{"compound": "pristine hexagonal La₂O₃(0001)", "system": "reaction La* + AlCl3(g) → [1 Al in La's place]* + LaCl3(g) at a top La atom (originally bonded to 6 O), 1.20 nm² cell", "method": "r2SCAN+rVV10", "remark": "not checked against measurements", "conversion-step reaction energy (negative = exothermic) [eV]": 0.91}
{"compound": "amorphous 1:3:2 indium-gallium-zinc oxide", "system": "Ga atom (bonded to 5 O; 3.19 Å from the defect) at interstitial H (charge -1; as H on metal; nearest metals In at 1.8 Å, Ga at 2.7 Å, Ga at 2.7 Å, Zn at 2.8 Å and Zn at 2.9 Å)", "method": "r²SCAN", "remark": "not checked against measurements; a learned potential made the glass; usually not the lowest form at this charge; without the cell's charged background, about 0.2 eV higher per unit of positive charge; with the core hole its sign may differ", "initial-state Ga 1s core-level binding energy shift relative to the Ga average in the defect-free film [eV]": 0.07, "initial-state chemical shift of the Ga 1s XPS binding energy from the same atom's defect-free value [eV]": 0.00}
{"compound": "adatom of H on the S face on free-standing monolayer WSSe (Janus 2H)", "method": "dielectric-dependent range-separated hybrid r2SCAN", "remark": "the same atoms are lower as another defect; such values missed their lab check", "ε(+/0) − Ev [eV]": 1.60, "Ec − ε(+/0) [eV]": 1.16, "(+1/0) transition level referenced to vacuum [eV]": -4.51, "ε(0/-) − Ev [eV]": 2.33, "Ec − ε(0/-) [eV]": 0.44, "(0/-1) transition level referenced to vacuum [eV]": -3.79}
{"compound": "gas-phase dissociation MeCp⁺ → C5H4⁺ (SMILES [C]1C=CC=C1) + CH3", "system": "parent molecule: methylcyclopentadienyl radical", "method": "ωB97M-V//ωB97X-D3(BJ)", "remark": "not checked against measurements; a ground state's spin is unsure", "0 K dissociation energy [eV]": 5.10}